In2CO (space group P3m1); SevenNet-l3i5 (machine-learned potential); lowest zone-center optical phonon frequency (negative if imaginary) 83.73 cm-1
Cs3MnO3 (space group P2_1/c); r2SCAN; total magnetic moment per atom 0.00 Bohr magnetons per atom
Al2SbAs (space group P-4m2); RPBE; bulk modulus 54 GPa
Fe5Ni (space group Cmmm), at a pressure of 7.5 GPa; PBE; volume 11.3 Å³/atom
SmSbTe (space group P4/nmm), biaxially strained by +2% in the (110) plane; PBE; lattice constant a 4.420 angstrom; c 9.626 angstrom; ρ 7.061 g cm⁻³; mean nearest-neighbour (NN) spacing 3.144 angstrom; minimum first-shell distance around Sm 3.174 angstrom; distance from Sm to its farthest first-shell neighbor 3.531 angstrom
CuPt-ordered InGaSb2; r2SCAN; lowest zone-center optical phonon frequency (negative if imaginary) 40.33 cm-1
AlPS4 (space group I222), biaxially strained by +0.8% in the (001) plane; LDA; E_strain 0.567 meV atom⁻¹; average in-plane stress (σxx + σyy)/2 (tensile > 0) 0.501 GPa
ZrNb2N3 (space group Immm), (001) in-plane biaxial strain of +2%, no out-of-plane cell relaxation; LDA; density of states within about 0.2 eV of the Fermi energy 0.367 states/eV per atom
InGa5AlSb7 (space group R3m), (10-10) in-plane biaxial strain of +2.4%, no out-of-plane cell relaxation; PBE; calculated band gap 0.00 eV
Ti8CN3 (space group C222), +3.6% biaxial strain in the (001) plane, other dimensions held; PBE; density of states within about 0.4 eV of the Fermi energy 0.563 states/eV per atom
TiNbVN3 (space group Imm2), [100], [001] shear strain component = +3.38%; r2SCAN; density of states within about 0.2 eV of the Fermi energy 0.523 states/eV per atom; E_strain 7.425 meV atom⁻¹; σ_shear 7.425 GPa
CrAl2B6 (space group R-3m); MACE-MPA-0 (machine-learned potential); bulk modulus 278 GPa
Fe3NiO4 (space group Pmmm), (001) in-plane biaxial strain of +2%, no out-of-plane cell relaxation; LDA (remark: doubtful); total magnetic moment per atom 1.74 Bohr magnetons per atom
AgAu4Sn (space group P-6m2); PET-OMat-S (machine-learned potential); volume 19.2 Å³/atom
RhCd2 (space group P4/mmm), biaxially strained by +1.6% in the (001) plane; WC (remark: without LO-TO splitting); top zone-centre optical mode 219 cm-1
B2CTe (space group P3m1); PBE (remark: doubtful: it includes the strain energy of another functional's geometry); formation enthalpy 0.77 eV per atom